Crystal & Space group & Functional & G-modulus [GPa] & E-modulus [GPa] & Poisson's ratio (μ) & Theoretical density [g cm⁻³] & Bulk modulus B [GPa] & A^U \\
\hline
AlGaHf & Cmmm & r2SCAN meta-GGA & 76.0 & 187 & 0.23 & 8.85 & 115 & 0.11 \\
Fe$_2$La$_2$O$_3$S$_2$ & I4/mmm & r2SCAN meta-GGA & 49.8 & 127 & 0.28 & 5.70 & 88.6 & 0.52 \\
GaTiTaO6 & P42nm & r2SCAN meta-GGA & 116 & 298 & 0.29 & 6.81 & 233 & 1.2 \\
AlNiZnO$_4$ & C2/c & r2SCAN+U & 87.7 & 230 & 0.31 & 5.30 & 199 & 0.77 \\
Pt$_2$IrHf & P4/mmm & r2SCAN meta-GGA & 134 & 345 & 0.29 & 20 & 268 & 0.25 \\
AgSc2S4 & Fd-3m & r2SCAN meta-GGA & 16.3 & 45.4 & 0.40 & 3.56 & 72.2 & 0.73 \\
W$_3$Sc$_2$Si$_4$ & Pnma & r2SCAN meta-GGA & 111 & 280 & 0.26 & 8.98 & 192 & 0.11 \\
C8H12Ag2N4O6S & C2/c & r2SCAN+rVV10 & 10.1 & 27.3 & 0.35 & 2.64 & 25.0 & 5.6 \\